Calculated properties

* LaPd2As2 (space group I4/mmm), on the lattice of CaPd2As2: r²SCAN avg. NN distance r_NN 2.655 Å, La-site bond length averaged over the 16 nearest neighbours 3.314 Å
* GaAlN2 (space group Pmn2_1): r²SCAN+D4+SOC (remark: doubtful: it includes the strain energy of another functional's geometry) formation energy from the elements -1.20 eV per atom
* SrPdSb (space group P6_3/mmc): HSE D(E) averaged from about 0.2 eV below to about 0.2 eV above E_F 0.629 states/eV per atom
* MgZnHfO4 (space group Cm): r²SCAN cell volume per atom 12.9 Å3/atom
* HfTiN2O (space group I4mm), -1.6% biaxial strain in the (110) plane: GLLB-SC calculated band gap 2.21 eV
* Y2HfInN (space group P4/mmm): r²SCAN+rVV10 formation energy from the elements -1.06 eV per atom
* GaAlPSb (space group P3m1): PET-OMat-S (machine-learned potential) lowest ω_opt(Γ) (< 0 if imaginary) 61.93 1/cm, average lattice thermal conductivity at room temperature 20.75 W m⁻¹ K⁻¹, 300 K lattice thermal conductivity (LTC) transverse to the c axis 22.99 W m⁻¹ K⁻¹, κ_L,c(300 K) 16.27 W m⁻¹ K⁻¹, orientation-averaged phonon thermal conductivity at room temperature for isotopically pure material 21.07 W m⁻¹ K⁻¹
* MgCd5Te6 (space group C222): AK13 ε_∞ (isotropic average) 6.022, static refractive index n(0) averaged over directions 2.454